Calculated properties

PBE run on Ni8GeSi3 in Pm finished: mean distance from Ni to its 13 nearest neighbours = 2.576 Å